Computed values

* InGaZnO₄ with an amorphous structure, O atom (bonded to 1 In, 1 Ga and 1 Zn; to 2 In and 1 Zn without the defect; 1.52 Å from the defect) at interstitial H (charge -1; as a hydroxyl; nearest metals Zn at 2.4 Å, Ga at 2.5 Å, Ga at 2.5 Å, In at 2.7 Å and Zn at 3.2 Å): r2SCAN (remark: not checked against measurements; a learned potential made the glass; metals trap two of the electrons, and in HSE06 such forms are almost never as stable as charge +1; includes a lasting rearrangement of the glass; without the cell's charged background, about 0.2 eV higher per unit of positive charge; with the core hole its sign may differ) O 1s XPS binding energy shift (initial-state approximation) referenced to the mean of all O sites in the defect-free film 0.00 eV, ΔEB(O 1s, initial state) with respect to the same site in the defect-free cell 0.28 eV